Computed values

[optB88-vdW//r2SCAN+rVV10] bare NiSi(010), in the setting Pnma, whose b is the shortest axis, reaction [C6H5N]H* + Hf(NMe2)4 → [C6H5N]Hf(NMe2)3* + HNMe2 (Hf(NMe2)4 = tetrakis(dimethylamido)hafnium) at a full inhibitor layer of aniline (bound by aniline → C6H6N* + H*; 2.7 per nm²), less one molecule per cell,, 1.13 nm² cell (remark: not checked against measurements; the slab has a lower form): transition-state energy relative to the separated reactants = -0.75 eV, activation energy from the adsorbed state = 0.61 eV, reaction energy with the products still adsorbed, referenced to the separated reactants = -1.59 eV, reaction energy between isolated reactants and isolated products = -1.58 eV
[rev-vdW-DF2//r2SCAN+rVV10] bare TiN(100) surface, reaction MoO2Cl2 → MoO2Cl* + Cl* at a full inhibitor layer of butanoic acid (bound by nPrCOOH → C4H7O2* + ½ H2; 5.6 per nm²), cell footprint 1.78 nm² (remark: not checked against measurements; from a constrained structure, not a true saddle; its electronic state is in doubt): transition-state energy relative to the separated reactants = 2.77 eV, change in transition-state energy due to the inhibitor (inhibited − uninhibited, most favorable site on each) = 6.02 eV
[rev-vdW-DF2//r2SCAN+rVV10] Ru(0001) slab carrying a complete H adlayer in the fcc hollows, reaction MoOCl4 → MoCl4* + O*, cell footprint 1.01 nm² (remark: r2SCAN+rVV10 missed its lab check on barriers): transition-state energy relative to the separated reactants = 0.95 eV
[optB88-vdW//r2SCAN+rVV10] Ru(0001) surface covered by disordered RuO2 with 3.8 OH/nm² (Ru native-oxide model), reaction [C4H10O3P]H* + Ru(EtCp)2 → [C4H10O3P]Ru(EtCp)* + EtCpH (Ru(EtCp)2 = bis(ethylcyclopentadienyl)ruthenium) at a full inhibitor layer of butylphosphonic acid (bound by BuPO3H2 + OH* → PC4H10O3* + H2O; 3.8 per nm²), cell footprint 1.57 nm² (remark: not checked against measurements; a spectator ligand has slipped on or left its metal; from a constrained structure, not a true saddle; its electronic state is in doubt; one patch of a glass that a learned potential made): transition-state energy relative to the separated reactants = 1.69 eV, activation energy from the adsorbed state = 2.82 eV
[ωB97M-V//r2SCAN+rVV10] amorphous Si3N4 slab terminated by F (4.3 per nm²) and NH (4.3 per nm²), reaction N-H* + Ru(PhEt)(Et-chd) → N-Ru(PhEt)(Et-chd·H)* (Ru(PhEt)(Et-chd) = (1-ethyl-1,4-cyclohexadiene)(ethylbenzene)ruthenium), cell footprint 1.16 nm² (remark: r2SCAN+rVV10 missed its lab check on barriers; a lower path may exist; its edge-sharing tetrahedra may be unusually reactive; one patch of a glass that a learned potential made; the saddle may be that of another motion; the slab has a lower form): transition-state energy relative to the separated reactants = 0.88 eV
[rev-vdW-DF2//r2SCAN+rVV10] clean W(110), reaction Hf(NMe2)4 → C8H23HfN4* + H* (by C-H scission; Hf(NMe2)4 = tetrakis(dimethylamido)hafnium) at a full inhibitor layer of phenol (bound by phenol → C6H5O* + ½ H2; 2.7 per nm²), less one molecule per cell,, cell footprint 1.48 nm² (remark: not checked against measurements; an unconfirmed saddle; its electronic state is in doubt): transition-state energy relative to the separated reactants = -0.23 eV, activation energy from the adsorbed state = 0.65 eV, change in transition-state energy due to the inhibitor (inhibited − uninhibited, most favorable site on each) = 2.81 eV
[r2SCAN+rVV10] clean Cu(111), reaction Ta(NMe2)5 → Ta(NMe2)4* + NMe2* (Ta(NMe2)5 = pentakis(dimethylamido)tantalum) at a full inhibitor layer of aniline (bound by aniline → C6H6N* + ½ H2; 5.4 per nm²), cell footprint 1.48 nm² (remark: not checked against measurements; a higher saddle may lie on the way; a surface atom is drawn up, over an unknown barrier; an unconfirmed saddle): transition-state energy relative to the separated reactants = 2.41 eV, activation energy from the adsorbed state = 3.04 eV, change in transition-state energy due to the inhibitor (inhibited − uninhibited, most favorable site on each) = 2.51 eV
[HSE06-D3(BJ)//r2SCAN+rVV10] a-HfO2 with a surface OH coverage of 6.7 per nm², reaction O-H* + HfCl4 → O-HfCl3* + HCl at a full inhibitor layer of hexafluoroacetylacetone (enol) (bound by Hhfac + OH* → C5HO2F6* + H2O; 2.5 per nm²), less one molecule per cell,, cell footprint 1.19 nm² (remark: not checked against measurements; one patch of a glass that a learned potential made; the reference layer relaxed to a lower form): transition-state energy relative to the separated reactants = -0.75 eV, activation energy from the adsorbed state = 0.89 eV, change in transition-state energy due to the inhibitor (inhibited − uninhibited, most favorable site on each) = 1.02 eV, reaction energy with the products still adsorbed, referenced to the separated reactants = -0.96 eV, reaction energy between isolated reactants and isolated products = -0.42 eV
[r2SCAN+rVV10] a-SiO2 with a surface OH coverage of 4.1 per nm², reaction O-H* + Hf(NMe2)4 → O-Hf(NMe2)3* + HNMe2 (Hf(NMe2)4 = tetrakis(dimethylamido)hafnium) at a full inhibitor layer of octylphosphonic acid (bound by OctPO3H2 + OH* → PC8H18O3* + H2O; 4.1 per nm²), less one molecule per cell,, cell footprint 1.45 nm² (remark: not checked against measurements; an unconfirmed saddle; one patch of a glass that a learned potential made; the reference layer relaxed to a lower form; the slab has a lower form): transition-state energy relative to the separated reactants = 0.33 eV, activation energy from the adsorbed state = 1.18 eV
[r2SCAN+rVV10] a-Al2O3 with a surface OH coverage of 7.2 per nm², reaction O-[C3H9Si]* + WOCl4 → O-WCl4(O[C3H9Si])* at a full inhibitor layer of (dimethylamino)trimethylsilane (bound by SiMe3(NMe2) + H* → SiC3H9* + C2H7N; 2.7 per nm²), cell footprint 1.11 nm² (remark: not checked against measurements; one patch of a glass that a learned potential made; the slab has a lower form): transition-state energy relative to the separated reactants = 0.81 eV, activation energy from the adsorbed state = 1.51 eV, reaction energy with the products still adsorbed, referenced to the separated reactants = -0.92 eV
[r2SCAN+rVV10] Mo(110), with half a layer of O in threefold hollows (2×1), reaction Ru(tmm)(CO)3 → Ru(tmm)(CO)2* + CO* (Ru(tmm)(CO)3 = tricarbonyl(trimethylenemethane)ruthenium) at a full inhibitor layer of butanethiol (bound by BuSH → C4H9S* + ½ H2; 5.0 per nm²), 1.82 nm² cell (remark: not checked against measurements; a higher saddle may lie on the way): transition-state energy relative to the separated reactants = 2.60 eV, activation energy from the adsorbed state = 3.16 eV, change in transition-state energy due to the inhibitor (inhibited − uninhibited, most favorable site on each) = 3.06 eV
[optB88-vdW//r2SCAN+rVV10] amorphous WO3 surface bearing 4.1 OH groups per square nanometer, a model of the native oxide on W metal, reaction O-H* + HfCl4 → O-HfCl3* + HCl at a full inhibitor layer of butylphosphonic acid (bound by BuPO3H2 + OH* → PC4H10O3* + H2O; 1.4 per nm²), less one molecule per cell,, cell footprint 1.46 nm² (remark: not checked against measurements; one patch of a glass that a learned potential made): transition-state energy relative to the separated reactants = -0.67 eV, activation energy from the adsorbed state = 0.48 eV, change in transition-state energy due to the inhibitor (inhibited − uninhibited, most favorable site on each) = 0.12 eV, reaction energy with the products still adsorbed, referenced to the separated reactants = -1.04 eV, reaction energy between isolated reactants and isolated products = -0.98 eV
[rev-vdW-DF2//r2SCAN+rVV10] clean Co(0001), reaction CoCp2 → Co(C5H5)* + C5H5* (CoCp2 = bis(cyclopentadienyl)cobalt) at a full inhibitor layer of butanethiol (bound by BuSH → C4H9S* + ½ H2; 6.1 per nm²), cell footprint 1.47 nm² (remark: not checked against measurements; a surface atom is drawn up, over an unknown barrier; from a constrained structure, not a true saddle): transition-state energy relative to the separated reactants = 4.64 eV, change in transition-state energy due to the inhibitor (inhibited − uninhibited, most favorable site on each) = 5.50 eV
[rev-vdW-DF2//r2SCAN+rVV10] native oxide of Co metal (wurtzite CoO(0001) model, 5.7 bridging OH groups per nm²), reaction Ru(tmm)(CO)3 → Ru(tmm)(CO)2* + CO (Ru(tmm)(CO)3 = tricarbonyl(trimethylenemethane)ruthenium) at a full inhibitor layer of butanethiol (bound by BuSH + OH* → C4H9S* + H2O; 5.7 per nm²), less one molecule per cell,, cell footprint 1.40 nm² (remark: not checked against measurements; a higher saddle may lie on the way; this method nearly closes the oxide's gap): transition-state energy relative to the separated reactants = 3.12 eV, activation energy from the adsorbed state = 3.53 eV, change in transition-state energy due to the inhibitor (inhibited − uninhibited, most favorable site on each) = 2.21 eV
[rev-vdW-DF2//r2SCAN+rVV10] bare TiC(100), reaction Hf(NMe2)4 → C8H23HfN4* + H* (by C-H scission; Hf(NMe2)4 = tetrakis(dimethylamido)hafnium) at a full inhibitor layer of butanethiol (bound by BuSH → C4H9S* + H*; 2.5 per nm²), less one molecule per cell,, 1.21 nm² cell (remark: not checked against measurements): transition-state energy relative to the separated reactants = 0.28 eV, change in transition-state energy due to the inhibitor (inhibited − uninhibited, most favorable site on each) = 1.50 eV, reaction energy with the products still adsorbed, referenced to the separated reactants = 0.22 eV
[r2SCAN+rVV10] CoSi2(111) terminating in a Si-Co-Si sandwich layer, without adsorbates, reaction HfCl4 → HfCl3* + Cl* at a full inhibitor layer of butanethiol (bound by BuSH → C4H9S* + H*; 3.6 per nm²), cell footprint 1.10 nm² (remark: not checked against measurements; an unconfirmed saddle): transition-state energy relative to the separated reactants = 0.17 eV, activation energy from the adsorbed state = 0.62 eV, change in transition-state energy due to the inhibitor (inhibited − uninhibited, most favorable site on each) = 1.26 eV
[rev-vdW-DF2//r2SCAN+rVV10] clean Rh(111), reaction HfCl4 → HfCl3* + Cl* at a full inhibitor layer of butanethiol (bound by BuSH → C4H9S* + ½ H2; 7.0 per nm²), cell footprint 0.99 nm² (remark: not checked against measurements; a surface atom is drawn up, over an unknown barrier; its electronic state is in doubt; r2SCAN+rVV10's magnetism here may be an artefact; the top may be a constrained point on the way into the layer): transition-state energy relative to the separated reactants = 5.35 eV, change in transition-state energy due to the inhibitor (inhibited − uninhibited, most favorable site on each) = 7.28 eV
[r2SCAN+rVV10] AlN(0001), with NH2 on three in four of the top Al atoms and NH3 on the rest, carrying the product of N-H* + Ru(cymene)(chd) → N-Ru(cymene)(chd·H)*, reaction Ru(cymene)(chd·H)* + H2 → Ru(chd·H)(H2)* + cymene (with the co-reactant's H-H bond parted), cell footprint 1.00 nm² (remark: not checked against measurements; a lower path may exist; crowded by its periodic images; the ligand could probably leave far faster unaided; the polar slab has an unscreened field; the precursor's own reaction is doubtful; the reference surface relaxed to a lower form): transition-state energy relative to the separated reactants = 0.06 eV